First-principles data

AlGa₂As₃ (space group Imm2, No. 44), +1.6% uniaxial strain along [010], other dimensions held by GFN1-xTB (tight binding) (remark: without LO-TO splitting) => highest zone-center phonon frequency 315 cm⁻¹
TiAl3-type Ga₃Nb, at 5 GPa by PBEsol (remark: without LO-TO splitting) => highest zone-center phonon frequency 266 cm⁻¹